DFT results

| formula | symmetry | functional | result |
|---|---|---|---|
| Br3 F1 Pb2 | C2/m | r²SCAN+rVV10 | effective mass of holes in a direction inclined at 5° to [10−1] 1.1 m₀; effective hole mass parallel to b 1.7 m₀; effective mass of holes at 20° to the ab-plane normal 4.0 m₀ |
| GaCmTeO6 | P-31c | r²SCAN | ab-plane hole mass 7.9 m₀; hole effective mass along c 41 m₀ |